DFT results

* hydroxylated monoclinic HfO2 (-111) facet with 2.3 terminal OH and 2.3 μ-OH groups per nm², surface Hf atom (bonded to 6 O, and to O of the adsorbate; 1.8 Å below the adsorbate-free surface's top heavy atom; one of 2 alike) beside reacted CF3COOH (split into C2F3O2 (on Hf) and H (on O)), coverage = 0.76/nm2: PBEsol ΔSCF on r²SCAN+rVV10 geometries (remark: its lab check passed, but had no case like this; its calibration, in a metal, may not carry over; other products may be lower; less sure for a transition metal in a compound) hafnium 4f7/2 ionisation energy referred to the adsorbate-free surface's vacuum level after calibration against a single measured line 21.12 eV